With HSE06, we obtain for an O vacancy with added 2 H near the interface of amorphous Hf0.5Zr0.5O2 on amorphous SiO2 (1.2 Å into the amorphous Hf0.5Zr0.5O2 from interface 1) (remark: one site in one model; a nearby site is lower; a lower state of another sort isn't counted; a lower structure may be missing; the passivant doesn't stay bonded at the defect; its depth differs with its charge; not checked against measurements) an E_bind(2 H) referenced to free atoms, positive for binding, at EF = EV of a-Hf0.5Zr0.5O2 of 10.06 eV.
With r2SCAN, we obtain for the V_O + 2H defect close to the Si4O5N2/Si(001) interface (in the amorphous Si4O5N2, 0.6 Å away from interface 1) (remark: one site in one model; not checked against measurements) a binding energy of 2 H relative to free atoms (positive = bound), in charge state +2 before and after of 4.79 eV, a binding energy of 2 H relative to free atoms (positive = bound), in charge state +1 before and after of 4.93 eV, a binding energy of 2 H relative to free atoms (positive = bound), in charge state 0 before and after of 6.35 eV, a binding energy relative to 2 free H atoms (positive if bound), Fermi level at the VBM of Si of 6.35 eV, a binding energy relative to 2 free H atoms (positive if bound), Fermi level at mid-gap of Si of 6.35 eV and an E_bind (positive = bound) referenced to 2 H atoms in vacuum, EF = EC of Si of 6.35 eV.
With HISS, we obtain for an O vacancy with added 2 H near the interface of HfSiO4 on Si(001) (0.4 Å into the amorphous HfSiO4 from interface 1, the upper (001) face of Si against HfSiO4) (remark: one site in one model; not checked against measurements) a binding energy of 2 H relative to free atoms (positive = bound), in charge state +1 before and after of 4.19 eV.
With HSE06, we obtain for an O vacancy with added 2 H near the interface of amorphous SiO2 on amorphous InGaZnO4 (5.6 Å into the amorphous SiO2 from interface 2) (remark: one site in one model; not checked against measurements) a binding energy of 2 H relative to free atoms (positive = bound), in charge state +2 before and after of 3.89 eV and a binding energy of 2 H relative to free atoms (positive = bound), in charge state 0 before and after of 5.08 eV.
With HISS, we obtain for an N vacancy with added 2 H near the interface of Al2O3 on GaN(0001) (4.1 Å into the GaN from interface 1, the Ga face, (0001), of GaN against Al2O3) (remark: one site in one model; not checked against measurements) a binding energy vs. 2 free H atoms (bound if > 0), Fermi energy at the centre of the GaN gap of 4.53 eV and an energy released on binding 2 free H atoms, EF = E_CBM of GaN of 4.16 eV.
With HSE06, we obtain for a Ga vacancy with added 2 H near the interface of amorphous HfO2 on amorphous InGa3Zn2O8 (3.0 Å into the amorphous InGa3Zn2O8 from interface 1) (remark: one site in one model; the defect moves or rebonds away from this site; includes a wider rearrangement of the stack; a lower state of another sort isn't counted; the passivant doesn't stay bonded at the defect; an unsure charge correction; not checked against measurements) an E_bind(2 H) referenced to free atoms, positive for binding, at EF = EV of a-InGa3Zn2O8 of 9.71 eV.
With HISS, we obtain for 2 H added to a regular Si-Si bond near the interface of SiO2 on Si-strained Si0.75Ge0.25(001) (distance from interface 1 into the Si0.75Ge0.25: 1.6 Å) (remark: one site in one model; the defect moves or rebonds away from this site; its depth differs with its charge; not checked against measurements) a binding energy of 2 H relative to free atoms (positive = bound), in charge state +1 before and after of 4.93 eV.
With r2SCAN+rVV10, we obtain for an O vacancy with added 2 H near the interface of amorphous Al2O3 on SnO(001) (in the amorphous Al2O3, 1.1 Å away from interface 1) (remark: one site in one model; not checked against measurements) a binding energy of 2 H relative to free atoms (positive = bound), in charge state 0 before and after of 5.96 eV, an Eb(2 H), free-atom reference, positive if bound, EF at EV(SnO) of 5.96 eV, a binding energy vs. 2 free H atoms (bound if > 0), Fermi energy at the centre of the SnO gap of 5.96 eV and an energy released on binding 2 free H atoms, EF = E_CBM of SnO of 5.96 eV.